Computed values

HfZrPt12In2 [I4/mmm], +4.5% biaxial strain in the (110) plane; r2SCAN; ε_⊥ (normal to the (110) plane) -5.320 %